{"formula": "Mn₂₂CoC₆", "sg": "Fm-3m", "xc": "r2SCAN", "field gradient Vzz (Co) [×10²¹ V/m²]": -5.71, "field gradient's asymmetry (Co)": 0.44, "quadrupole coupling size (Co) [MHz]": 57.9, "highest NQR line (Co) [MHz]": 12.2, "field gradient Vzz (C) [×10²¹ V/m²]": 0.67, "field gradient's asymmetry (C)": 0.33}
{"formula": "BaAu₁₁Sn", "sg": "C2/m", "xc": "r2SCAN", "field gradient Vzz (Ba) [×10²¹ V/m²]": -3.12, "field gradient's asymmetry (Ba)": 0.01, "quadrupole coupling size (Ba) [MHz]": 17.8, "highest NQR line (Ba) [MHz]": 8.91, "field gradient Vzz (Sn) [×10²¹ V/m²]": -14.3, "field gradient's asymmetry (Sn)": 0.66}
{"formula": "Sr₂CrO₃Br", "sg": "P4/nmm", "xc": "r2SCAN+U+rVV10", "field gradient Vzz (Cr) [×10²¹ V/m²]": 6.10, "field gradient's asymmetry (Cr)": 0.00, "quadrupole coupling size (Cr) [MHz]": 22.1, "highest NQR line (Cr) [MHz]": 11.1, "field gradient Vzz (Br) [×10²¹ V/m²]": 4.39, "field gradient's asymmetry (Br)": 0.00}
{"formula": "VMnPd14", "sg": "P4/mmm", "xc": "r2SCAN", "field gradient Vzz (V) [×10²¹ V/m²]": -0.64, "field gradient's asymmetry (V)": 0.00, "quadrupole coupling size (V) [MHz]": 0.808, "highest NQR line (V) [MHz]": 0.173, "field gradient Vzz (Mn) [×10²¹ V/m²]": -0.20, "field gradient's asymmetry (Mn)": 0.00}
{"formula": "Cs2Au2ThSe4", "sg": "C2/m", "xc": "r2SCAN+rVV10", "field gradient Vzz (Cs) [×10²¹ V/m²]": -5.48, "field gradient's asymmetry (Cs)": 0.15, "quadrupole coupling size (Cs) [MHz]": 0.454, "highest NQR line (Cs) [MHz]": 0.097, "field gradient Vzz (Th) [×10²¹ V/m²]": 17.4, "field gradient's asymmetry (Th)": 0.21}
{"formula": "V₁₂Pt₃Si", "sg": "Pmmm", "xc": "r2SCAN", "field gradient Vzz (Si) [×10²¹ V/m²]": -0.78, "field gradient's asymmetry (Si)": 0.79}
{"formula": "Ag₂Au₆Zn", "sg": "P4₂/mnm", "xc": "r2SCAN", "field gradient Vzz (Ag) [×10²¹ V/m²]": -2.62, "field gradient's asymmetry (Ag)": 0.45, "field gradient Vzz (Zn) [×10²¹ V/m²]": 1.61, "field gradient's asymmetry (Zn)": 0.88, "quadrupole coupling size (Zn) [MHz]": 4.74, "highest NQR line (Zn) [MHz]": 1.28}
{"formula": "Sc5Pb3", "sg": "P63/mcm", "xc": "r2SCAN", "field gradient Vzz (Pb) [×10²¹ V/m²]": 26.3, "field gradient's asymmetry (Pb)": 0.20}
{"formula": "Sc₂NbCo₅B₂", "sg": "P4/mbm", "xc": "r2SCAN", "field gradient Vzz (Sc) [×10²¹ V/m²]": 2.41, "field gradient's asymmetry (Sc)": 0.36, "quadrupole coupling size (Sc) [MHz]": 12.8, "highest NQR line (Sc) [MHz]": 2.71, "field gradient Vzz (Nb) [×10²¹ V/m²]": 0.92, "field gradient's asymmetry (Nb)": 0.00}
{"formula": "NaBa₄Sb₃O₁₂", "sg": "Im-3m", "xc": "r2SCAN", "field gradient Vzz (Na) [×10²¹ V/m²]": 0.00, "field gradient Vzz (Ba) [×10²¹ V/m²]": -0.80, "field gradient's asymmetry (Ba)": 0.00, "quadrupole coupling size (Ba) [MHz]": 4.55, "highest NQR line (Ba) [MHz]": 2.28, "field gradient Vzz (Sb) [×10²¹ V/m²]": -33.0}
{"formula": "Ba₂PaScAs₄", "sg": "P2/m", "xc": "r2SCAN+rVV10", "field gradient Vzz (Sc) [×10²¹ V/m²]": 0.46, "field gradient's asymmetry (Sc)": 0.42, "quadrupole coupling size (Sc) [MHz]": 2.44, "highest NQR line (Sc) [MHz]": 0.515}
{"formula": "Cs2RbSb2Br9", "sg": "P-3m1", "xc": "r2SCAN+rVV10", "field gradient Vzz (Cs) [×10²¹ V/m²]": 0.38, "field gradient's asymmetry (Cs)": 0.00, "quadrupole coupling size (Cs) [MHz]": 0.032, "highest NQR line (Cs) [MHz]": 0.007, "field gradient Vzz (Rb) [×10²¹ V/m²]": 0.154, "field gradient's asymmetry (Rb)": 0.00}